First-principles data

- WMo3S8 (space group Imm2): r²SCAN+rVV10 reciprocal of the direction-averaged inverse hole effective mass 0.673 m₀
- Br1 Cl1 K2 (space group R3̄m), ε_biax = +0.5% in the (0001) plane: DFT-r2SCAN (remark: doubtful) reciprocal of the direction-averaged inverse hole effective mass 1.844 m₀
- K2 Li8 Nb1 O10 V1 (space group P1): LDA+U (remark: doubtful) reciprocal of the direction-averaged inverse hole effective mass 2.501 m₀
- K3 Na1 O6 Te2 (space group P3̄): optB86b-vdW reciprocal of the direction-averaged inverse hole effective mass 1.972 m₀
- C1 Li4 S6 Si1 (space group C2): optB88-vdW reciprocal of the direction-averaged inverse hole effective mass 0.991 m₀
- Al4 As3 Sb1 (space group P4̄3m), -1.5% [001] uniaxial strain: SCAN reciprocal of the direction-averaged inverse hole effective mass 0.214 m₀
- Cd1 S3 Se3 Zn5 (space group Cm), ε_biax = -1% in the (001) plane: DFT-PBE reciprocal of the direction-averaged inverse hole effective mass 0.341 m₀
- Sn2GeSiO8 (space group P2/m), +4.5% biaxial strain in the (001) plane, other dimensions held: DFT-PBEsol reciprocal of the direction-averaged inverse hole effective mass 3.402 m₀, energy difference ΔE with respect to the unstrained lattice 61.32 meV per atom, mean biaxial stress (tension positive) 19.52 GPa
- Nb1 O4 Sc1 (space group P2₁): DFT-PBEsol (remark: doubtful) reciprocal of the direction-averaged inverse hole effective mass 2.887 m₀
- Ge1 O5 Y2 (space group C2/c), under biaxial strain of +1.6% in the (001) plane, other dimensions fixed: DFT-PBE (remark: doubtful) reciprocal of the direction-averaged inverse hole effective mass 2.071 m₀
- B2 Cd1 O6 Zr1 (space group R3̄), ε_biax = +1% in the (0001) plane: rVV10 reciprocal of the direction-averaged inverse hole effective mass 1.253 m₀
- Bi1 Co2 Sb1 Zr2 (space group R3m): DFT-PBEsol (remark: doubtful) reciprocal of the direction-averaged inverse hole effective mass 0.972 m₀
- Hf1 O3 Zn1 (space group R32): PBE+U reciprocal of the direction-averaged inverse hole effective mass 2.012 m₀
- Li2 O6 Sb1 V1 (space group R3̄): DFT (LDA) reciprocal of the direction-averaged inverse hole effective mass 1.735 m₀
- CuPt-ordered InGaP2 (space group R3m), +3% biaxial strain in the (0001) plane, other dimensions held: DFT (LDA) reciprocal of the direction-averaged inverse hole effective mass 0.279 m₀, energy difference ΔE with respect to the unstrained lattice 21.49 meV per atom, mean biaxial stress (tension positive) 4.984 GPa
- Hf1 O4 Si1 (space group P2₁), ε_biax = -1% in the (001) plane: DFT-PBEsol (remark: doubtful) reciprocal of the direction-averaged inverse hole effective mass 3.144 m₀
- Hg1 Mg2 S1 Te3 Zn1 (space group Pmm2), under biaxial strain of +1% in the (001) plane, other dimensions fixed: DFT-r2SCAN reciprocal of the direction-averaged inverse hole effective mass 0.557 m₀, energy difference ΔE with respect to the unstrained lattice 1.742 meV per atom, mean biaxial stress (tension positive) 0.946 GPa
- S5 Se3 W4 (space group Pm): PBE+D3(BJ) reciprocal of the direction-averaged inverse hole effective mass 0.708 m₀
- Cd1 O6 Pt1 Sr3 (space group R3̄c): DFT-PBE reciprocal of the direction-averaged inverse hole effective mass 1.754 m₀
- Li1 O6 P1 Te1 (space group Imma): r²SCAN+D3(BJ)-ATM (remark: doubtful) reciprocal of the direction-averaged inverse hole effective mass 2.090 m₀
- Pt1 S4 Sn1 (space group P2/m): DFT (LDA) reciprocal of the direction-averaged inverse hole effective mass 0.460 m₀
- Cd1 Cl4 Hg1 (space group C2/m): GLLB-SC reciprocal of the direction-averaged inverse hole effective mass 1.405 m₀
- Ge4 N4 O1 S1 (space group Cm): DFT-PBEsol reciprocal of the direction-averaged inverse hole effective mass 2.084 m₀
- SnGe2O6 (space group C2), -1% biaxial strain in the (010) plane: TPSS (remark: doubtful) reciprocal of the direction-averaged inverse hole effective mass 5.448 m₀